| Formula | Space group | Case | Theory | Remark | Defect formation energy [eV] |
|---|---|---|---|---|---|
| ordered Ga$_{0.375}$Al$_{0.625}$P$_{0.5}$As$_{0.5}$ | R3m | neutral As on the Ga site (As$_{\mathrm{Ga}}$) (next to 1 As and 3 P), 48-atom cell, chemical potentials of the pure elements | GGA-PBEsol | - | 2.2 |
| Cu3Ge | P63/mmc | neutral Ge vacancy, 24-atom cell, Cu-rich | GGA-PBEsol | - | 1.2 |
| Sc$_{3}$Pd$_{2}$Ni | P4/mmm | neutral O interstitial defect (O$_{\mathrm{i}}$), 24-atom cell, chemical potentials of the pure elements | r²SCAN | - | -3.3 |
| Sr$_{2}$OTe | P4/nmm | neutral O self-interstitial (O$_{\mathrm{i}}$), 32-atom cell, chemical potentials of the pure elements | r2SCAN+rVV10 | - | -1.1 |
| CdSnGeO5 | C2/c | neutral O vacancy (site 1 of 3), 32-atom cell, from the pure elements | BEEF-vdW | doubtful: it includes the strain energy of another functional's geometry | 3.2 |
| Zr2Te | C2/m | neutral Zr vacancy (next to 5 Te and 8 Zr), 36-atom cell, Zr-rich | r2SCAN+SOC | doubtful: it includes the strain energy of another functional's geometry | 1.5 |
| Sc2Pd2Pb | P4/mbm | neutral Pb vacancy, 30-atom cell, from the pure elements | r2SCAN+SOC | doubtful: it includes the strain energy of another functional's geometry | 2.1 |
| Hf3TiSe8 | R-3m | neutral Se interstitial, 24-atom cell, from the pure elements | vdW-DF-cx | doubtful: it includes the strain energy of another functional's geometry | 1.7 |
| ordered SnS$_{1.2}$Se$_{0.8}$ | P3m1 | neutral S on the Se site (S$_{\mathrm{Se}}$) (site 2 of 4), 45-atom cell, chemical potentials of the pure elements | rVV10 | - | -0.4 |
| Mg$_{3}$Ir$_{2}$RhSn$_{3}$ | P-62m | neutral Rh on the Ir site (Rh$_{\mathrm{Ir}}$), 27-atom cell, chemical potentials of the pure elements | optB88-vdW | doubtful: it includes the strain energy of another functional's geometry | -0.3 |
| ordered YTe$_{0.5}$Se$_{0.5}$ | P6$_{3}$/mmc | neutral Te on the Se site (Te$_{\mathrm{Se}}$), 32-atom cell, chemical potentials of the pure elements | HSE | doubtful: it includes the strain energy of another functional's geometry | 1.1 |
| TaSnS$_{2}$Se$_{2}$ | P-3m1 | neutral Sn on the Ta site (Sn$_{\mathrm{Ta}}$), 24-atom cell, chemical potentials of the pure elements | MACE-MPA-0 (machine-learned potential) | doubtful: it includes the strain energy of another functional's geometry | 1.8 |
| Y$_{2}$ZnAl$_{3}$ | Fmmm | neutral Y vacancy (V$_{\mathrm{Y}}$) (next to 8 Al, 2 Y and 4 Zn), 36-atom cell, chemical potentials of the pure elements | MACE-MPA-0 (machine-learned potential) | - | 2.8 |
| CaRhCu$_{4}$ | F-43m | neutral Rh vacancy (V$_{\mathrm{Rh}}$), 24-atom cell, chemical potentials of the pure elements | MACE-MPA-0 (machine-learned potential) | - | 0.9 |
| La$_{2}$Pd$_{6}$Zn | P-3m1 | neutral B interstitial defect (B$_{\mathrm{i}}$), 27-atom cell, chemical potentials of the pure elements | r2SCAN+SOC | doubtful: it includes the strain energy of another functional's geometry | 1.0 |
| NiSe | P-3m1 | neutral Se vacancy, 36-atom cell, Ni-rich | MS1 | doubtful: it includes the strain energy of another functional's geometry | 2.0 |
| Pb$_{4}$Cd$_{3}$S$_{5}$Te$_{2}$ | P1 | neutral S vacancy (V$_{\mathrm{S}}$) (site 4 of 5), 28-atom cell, chemical potentials of the pure elements | GGA-PBEsol | - | 2.0 |
| tungsten diphosphide (WP$_{2}$) | C2/m | neutral P self-interstitial (P$_{\mathrm{i}}$), supercell of 36 atoms, under tungsten-rich conditions | HSE | doubtful: it includes the strain energy of another functional's geometry | 5.0 |
| V$_{6}$MoAl | Pm-3 | neutral Al vacancy (Vac$_{\mathrm{Al}}$), 32-atom cell, chemical potentials of the pure elements | PET-OMat-S (machine-learned potential) | - | 3.8 |
| V5B2P | I4/mcm | neutral P-on-V antisite (14-fold site), 32-atom cell, from the pure elements | vdW-DF-cx | doubtful: it includes the strain energy of another functional's geometry | 2.7 |
| Mg$_{6}$CuGa$_{2}$ | P-62m | neutral Ga on the Mg site (Ga$_{\mathrm{Mg}}$) (13-fold site), 27-atom cell, chemical potentials of the pure elements | GGA-PBEsol | - | 0.2 |
| Zr2CuTe4 | Fd-3m | neutral Zr-on-Cu antisite, 28-atom cell, from the pure elements | GGA-PBEsol | - | 1.0 |
| RuNi$_{3}$Si$_{8}$ | Fmmm | neutral Ni self-interstitial (Ni$_{\mathrm{i}}$), 24-atom cell, chemical potentials of the pure elements | MS-PBEl | doubtful: it includes the strain energy of another functional's geometry | -0.1 |
| IrCuIn$_{4}$ | Fmmm | neutral In on the Ir site (In$_{\mathrm{Ir}}$), 24-atom cell, chemical potentials of the pure elements | GGA-PBEsol | doubtful | 1.2 |